Calculated properties

revPBE run on W6PtCo (Pm-3) finished: total magnetic moment per atom = 0.20 Bohr magnetons per atom
DFT-r2SCAN run on lanthanum iron aluminum oxide (La2FeAlO6) (P4/mmm, no. 123) (remark: doubtful) finished: total magnetic moment per atom = 0.46 Bohr magnetons per atom
DFT-PBE run on VCo8Ni3Ga4 intermetallic (R-3m, no. 166) finished: total magnetic moment per atom = 0.62 Bohr magnetons per atom
DFT (LDA) run on spinel CoCr2O4 finished: total magnetic moment per atom = 0.43 Bohr magnetons per atom [lab value: saturation moment per atom = 0.0257 μB (spinel, 0 K)]
DFT-PBE run on copper nickel telluride (Cu2NiTe3) (P-6m2, no. 187) finished: total magnetic moment per atom = 0.04 Bohr magnetons per atom
DFT-PBEsol run on Fe2Co5Ni3 intermetallic (P3m1, no. 156) finished: total magnetic moment per atom = 1.43 Bohr magnetons per atom
DFT-PBE run on hafnium tungsten titanium oxide (HfWTi2O8) (P-4m2, no. 115), +1% biaxial strain in the (110) plane finished: total magnetic moment per atom = 0.11 Bohr magnetons per atom
PBE+U run on Ni2TiVO6 (R3) finished: total magnetic moment per atom = 0.50 Bohr magnetons per atom
DFT-r2SCAN run on Fe2CuNi5 intermetallic (Pmmm, no. 47), +0.5% biaxial strain in the (001) plane finished: total magnetic moment per atom = 1.22 Bohr magnetons per atom
DFT-PBE run on CoCrS2Br2, isolated sheet, +1% biaxial strain in its plane finished: total magnetic moment per atom = 0.50 Bohr magnetons per atom
DFT-PBE run on La2RuAlO6 (P4/mmm) finished: total magnetic moment per atom = 0.00 Bohr magnetons per atom
DFT-PBEsol run on V2RuFe intermetallic (P4/mmm, no. 123), -0.8% biaxial strain in the (100) plane finished: total magnetic moment per atom = 0.30 Bohr magnetons per atom